Computed values

We ran r²SCAN on RbPaS3 [Pm-3m] and found that its bulk modulus is 67 GPa, its shear modulus is 34 GPa and its Young's modulus is 87 GPa.